compound & space group & theory & volume [Å³ per atom] \\
\hline
F4RaTl2 & I4/mmm & DFT (PBE) & 25.4 \\